Compound & Symmetry & Case & Functional & Remark & ω$_{max}$(Γ) [cm^-1] \\
\hline
F3 I1 & No. 36 & pressurized to 4 GPa & PET-MAD-S 1.6+D3(BJ) (machine-learned potential) & doubtful: this method may have relaxed the cell to another structure than the given one; without LO-TO splitting & 587 \\
Mg1 Rh1 Zr2 & No. 99 & under uniaxial strain of +1.5% in the [110] direction, other dimensions fixed & PET-OMAD-S (machine-learned potential) & without LO-TO splitting & 300 \\
Mg1 S2 Se1 Sn2 & No. 139 & - & PET-OMAD-S (machine-learned potential) & without LO-TO splitting & 257 \\
SrPb5Te6 & C2/m & - & PBEsol & without LO-TO splitting & 125 \\
beta-TiCu$_{3}$ & - & -2% uniaxial strain parallel to [010] & PET-OMAD-S (machine-learned potential) & without LO-TO splitting & 268 \\
Sr2CuO3 & Immm & +2% biaxial strain in the (010) plane & r²SCAN & without LO-TO splitting & 559 \\
Ga2 Pb1 S2 Se2 & No. 66 & - & HSE12 & without LO-TO splitting & 387 \\
Cu1 Ni1 Sb2 Sr2 & No. 187 & under biaxial strain of -2.4% in the (0001) plane & MACE-MPA-0 (machine-learned potential) & without LO-TO splitting & 203 \\
As2 In4 N1 P1 & No. 82 & - & PBEsol & without LO-TO splitting & 473 \\
Lu1 N1 Ni1 Si1 & No. 129 & - & r²SCAN & without LO-TO splitting & 857 \\
GaNbF6 & Fm-3m & - & PBEsol & without LO-TO splitting & 659 \\
P1 Ru1 Sr1 & No. 129 & (001) in-plane biaxial strain of -2.4%, no out-of-plane cell relaxation & SevenNet-0 (machine-learned potential) & without LO-TO splitting & 355 \\